DFT results

| Crystal | Space group | System | Method | Remark | Result |
|---|---|---|---|---|---|
| Cd3S2Se | P3m1 | (10-10) in-plane biaxial strain of -3% | PET-OMAD-S (machine-learned potential) | - | E(ε) − E(0) 10.81 meV atom⁻¹; average in-plane stress (σ_xx + σ_yy)/2 (tensile > 0) -2.226 GPa |
| TiNb2MoN4 | P-3m1 | (0001) in-plane biaxial strain of -1.5% | PET-OMat-S (machine-learned potential) | - | E(ε) − E(0) 9.137 meV atom⁻¹; average in-plane stress (σ_xx + σ_yy)/2 (tensile > 0) -9.517 GPa |
| Nb3CrN4 | Imm2 | (010) biaxial strain, ε_∥ = -1.5%, ε_⊥ = 0 | CHGNet 0.3.0 (machine-learned potential) | - | E(ε) − E(0) 9.533 meV atom⁻¹; average in-plane stress (σ_xx + σ_yy)/2 (tensile > 0) -9.541 GPa |
| ordered Ge0.5Sn0.5BrI | R3m | uniaxial [1-100] strain of +2.4%, laterally clamped | rev-vdW-DF2 | - | E(ε) − E(0) 1.896 meV atom⁻¹; uniaxial tensile stress (negative in compression) 0.764 GPa |
| NiFe | R-3m | -1.6% biaxial strain in the (0001) plane | PBE | doubtful | E(ε) − E(0) 6.895 meV atom⁻¹ |
| YNi4Al | P-6m2 | +2% biaxial strain in the (10-10) plane | SevenNet-0 (machine-learned potential) | - | E(ε) − E(0) 7.602 meV atom⁻¹; average in-plane stress (σ_xx + σ_yy)/2 (tensile > 0) 4.165 GPa |
| SiGe | P-6m2 | -0.8% biaxial strain in the (0001) plane | PBE | - | E(ε) − E(0) 1.716 meV atom⁻¹; average in-plane stress (σ_xx + σ_yy)/2 (tensile > 0) -1.583 GPa |
| Ni3Cd3Te4 | Pm | (010) in-plane biaxial strain of -2.4% | PET-OMat-S (machine-learned potential) | - | E(ε) − E(0) 5.465 meV atom⁻¹; average in-plane stress (σ_xx + σ_yy)/2 (tensile > 0) -1.564 GPa |
| w-BN | P6_3mc | uniaxial [11-20] strain of +3%, laterally clamped | MACE-MPA-0 (machine-learned potential) | - | E(ε) − E(0) 13.02 meV atom⁻¹; uniaxial tensile stress (negative in compression) 23.00 GPa |
| BaSr2Ti2SnO9 | P3m1 | (11-20) biaxial strain, ε_∥ = +3%, ε_⊥ = 0 | rigid-ion Morse (force field) | - | E(ε) − E(0) 25.72 meV atom⁻¹; average in-plane stress (σ_xx + σ_yy)/2 (tensile > 0) 10.01 GPa |
| HfPtSi | Pnma | uniaxial [001] strain of +3%, laterally clamped | PBEsol | - | E(ε) − E(0) 15.07 meV atom⁻¹; uniaxial tensile stress (negative in compression) 9.912 GPa |
| Mg2H2O3 | - | isolated sheet, biaxially strained in plane by +3% | PET-OMat-S+D3(BJ) (machine-learned potential) | - | E(ε) − E(0) 11.62 meV atom⁻¹; average in-plane stress (tensile positive) 4.840 N/m |